DFT results

r2SCAN+rVV10 gives RuO₄ adsorbed on single-layer MoS₂ without a substrate (molecular adsorption, coverage 0.72 nm⁻²) a d_min(Ru_ads···S_surf), nonbonded of 3.77 angstrom and a maximum change in Ru–O bond length upon adsorption of 0.004 angstrom.